First-principles data

Calculations on an O atom (bonded to 4 Hf at 2.10 to 2.24 Å; 3.1 Å from the defect's centre; 2.6 Å into the monoclinic HfO2 from the interface) at an O vacancy (charge +2; 0.8 Å into the monoclinic HfO2 from the interface) in a stack of monoclinic HfO2(001) on amorphous SiO2 with r2SCAN ΔSCF on HSE06 geometries (remark: atoms' shifts narrowly missed their lab check; one small model of the interface) yield a core-level O 1s binding-energy shift (relative to the mean line inside the monoclinic HfO2 without the defect) of 0.84 eV.
Calculations on an O atom (neighbours In at 2.19 Å (which has 6 O), In at 2.19 Å (6 O), In at 2.26 Å (6 O), In at 2.39 Å (6 O); 2.49 Å from the defect) at interstitial H (charge -1; as H on metal; nearest metals Zn at 1.6 Å, In at 1.9 Å, Zn at 2.1 Å, Zn at 2.6 Å and Zn at 3.2 Å) in amorphous In-Zn oxide (In:Zn = 1:2) with r2SCAN ΔSCF (remark: not checked against measurements; a learned potential made the glass; usually not the lowest form at this charge; without the cell's charged background, about 0.2 eV higher per unit of positive charge) yield a core-level O 1s binding-energy shift (relative to its element's mean in the defect-free film) of -0.85 eV.
With r2SCAN ΔSCF on r2SCAN+rVV10 geometries, we obtain for an O atom (bonded to C, and to Si of the surface) of intact adsorbed acetic acid on adsorbate-free 4H-SiC(11-20) surface (adsorption density 0.93 nm⁻²) (remark: not checked against measurements; at best metastable, as a reacted form is lower) a core-level O 1s binding-energy shift (relative to O bonded to C in gaseous AcOH) of -1.39 eV, an initial-state part of the O 1s shift (relative to O bonded to C in gaseous AcOH) of 0.82 eV and a final-state (screening) part of the O 1s shift (relative to O bonded to C in gaseous AcOH) of -2.21 eV.
With HSE06 ΔSCF on r2SCAN geometries, we obtain for an O atom (of a hydroxyl; neighbours Ga at 1.86 Å (which has 5 O), Zn at 1.94 Å (4 O); H at 0.983 Å; 0.98 Å from the defect) at interstitial H (charge -1; as a hydroxyl; nearest metals Zn at 2.4 Å, Ga at 2.5 Å, Ga at 2.6 Å, Zn at 2.7 Å and Ga at 3.0 Å) in amorphous Ga-Zn oxide (Ga:Zn = 1:1) (remark: a learned potential made the glass; metals trap two of the electrons; includes a lasting rearrangement of the glass; without the cell's charged background, about 0.2 eV higher per unit of positive charge) a core-level O 1s binding-energy shift (relative to its element's mean in the defect-free film) of 0.84 eV.
Calculations on a Li_Ga-O_N pair in alpha-gallium nitride (charge -1, atom: O with 3 Ga at 1.94 to 1.95 Å and 1 Li at 2.12 Å, part of the defect) with r2SCAN ΔSCF (remark: such values missed their lab check) yield a core-level O 1s binding-energy shift (relative to O on N's site at charge +1) of -1.27 eV, an initial-state part of the O 1s shift (relative to O on N's site at charge +1) of -1.51 eV and a final-state (screening) part of the O 1s shift (relative to O on N's site at charge +1) of 0.24 eV.
Calculations on an O atom (neighbours In at 2.10 Å (which has 6 O), In at 2.22 Å (6 O), In at 2.24 Å (6 O), In at 2.30 Å (5 O); 2.74 Å from the defect) at an O vacancy holding one H (charge -1; as H on metal; the missing O was bonded to 4 In; nearest metals In at 1.9 Å, In at 1.9 Å, In at 2.2 Å, In at 2.7 Å and In at 3.9 Å) in amorphous In-Ga-Zn oxide (In:Ga:Zn = 4:1:1) with r2SCAN ΔSCF (remark: not checked against measurements; a learned potential made the glass; it may ionize in a larger cell; metals trap two of the electrons, and in HSE06 such forms are almost never as stable as charge +1; without the cell's charged background, about 0.2 eV higher per unit of positive charge) yield a core-level O 1s binding-energy shift (relative to its element's mean in the defect-free film) of -0.26 eV.
With HSE06 ΔSCF on r2SCAN geometries, we obtain for an O atom (neighbours Ga at 1.80 Å (which has 4 O), Ga at 1.85 Å (3 O), Zn at 1.92 Å (4 O); 2.8 Å from the defect) at an O vacancy holding one H (charge -1; as H on metal; the missing O was bonded to 3 Ga; nearest metals Ga at 1.6 Å, Ga at 1.7 Å, Ga at 2.2 Å, Zn at 3.3 Å and Ga at 3.5 Å) in amorphous Ga-Zn oxide (Ga:Zn = 2:1) (remark: not checked against measurements; a learned potential made the glass; metals trap two of the electrons; without the cell's charged background, about 0.2 eV higher per unit of positive charge) a core-level O 1s binding-energy shift (relative to its element's mean in the defect-free film) of -0.51 eV.
Calculations on an O atom (in O3; bonded to O, and to C of the surface) of reacted O3 (turned into CH3O3 (with CH3 from the slab, on Si)) on amorphous SiO2 with surface densities of 2.1 OSi(CH3)3 and 2.1 OH per nm² (adsorption density 0.69 nm⁻²) with PBEsol ΔSCF on r2SCAN+rVV10 geometries (remark: not checked against measurements; one small patch, and a learned potential made the glass; the surface is metastable, as it has a lower form; other products may be lower) yield a core-level O 1s binding-energy shift (relative to O bonded to O in gaseous O3) of -2.97 eV.
Calculations on an O atom (bonded to 3 Si at 1.76 to 1.78 Å; 5.0 Å from the defect's centre; 5.9 Å into the amorphous SiO2 from the interface) at an O vacancy (charge +2; 2.7 Å into the amorphous SiO2 from the interface) in a stack of amorphous SiO2/monolayer MoS2 stack with PBEsol ΔSCF on HSE06+D3(BJ) geometries (remark: atoms' shifts narrowly missed their lab check; one small model of the interface; atoms move off their sites; not converged with the cell's size) yield a core-level O 1s binding-energy shift (relative to the mean line inside the amorphous SiO2 without the defect) of 3.11 eV, an initial-state part of the O 1s shift (relative to the mean line inside the amorphous SiO2 without the defect) of 3.48 eV and a final-state (screening) part of the O 1s shift (relative to the mean line inside the amorphous SiO2 without the defect) of -0.37 eV.
With r2SCAN ΔSCF, we obtain for an O atom (neighbours Ga at 1.85 Å (which has 4 O), Ga at 2.00 Å (4 O), In at 2.21 Å (6 O), In at 2.32 Å (5 O); 3.21 Å from the defect) at interstitial H (charge -1; as H on metal; nearest metals In at 1.8 Å, In at 1.9 Å, Ga at 2.9 Å, Ga at 3.0 Å and Ga at 3.1 Å) in non-crystalline In–Ga–Zn oxide with [In]:[Ga]:[Zn] = 3:2:1 (remark: not checked against measurements; a learned potential made the glass; usually not the lowest form at this charge; includes a lasting rearrangement of the glass; without the cell's charged background, about 0.2 eV higher per unit of positive charge) a core-level O 1s binding-energy shift (relative to its element's mean in the defect-free film) of 0.43 eV.
With LAK ΔSCF on r2SCAN geometries, we obtain for an O atom (bonded to 1 Si at 1.66 Å and 3 Mo at 2.20 to 2.33 Å; 3.7 Å from the defect's centre; 1.7 Å into the amorphous SiO2 from the electrode's outer plane) at interstitial C (0.3 Å outside the electrode's outer plane) in a stack of Mo(110)/a-SiO2/Mo(110) stack with 1.8 extra O atoms per nm² (remark: atoms' shifts narrowly missed their lab check; one small model of the interface; the stack has a lower, rebuilt form) a core-level O 1s binding-energy shift (relative to the same atom without the defect) of 0.74 eV.
Calculations on a F_O-Hf_Zr pair in monoclinic zirconia (P21/c, no. 14) (charge +1, on the O site with 3 Zr at 2.05 to 2.16 Å, atom: O with 1 Hf at 2.07 Å and 3 Zr at 2.16 to 2.29 Å, 2.1 Å from the defect) with HSE06 ΔSCF on r2SCAN geometries (remark: such values missed their lab check) yield a core-level O 1s binding-energy shift (relative to the same site in the perfect crystal) of 0.38 eV and a core-level O 1s binding-energy shift (relative to the mean over O's sites in the perfect crystal) of 0.63 eV.